First-principles data

| Compound | System | Theory | Shortest distance from the molecule's Sn to the surface's H [Å] |
|---|---|---|---|
| Si(100)-(2×1) with two H per dimer, one on each dimer atom | SnCl4 adsorbed, lateral cell area: 1.18 nm² | r2SCAN+rVV10 | 3.02 |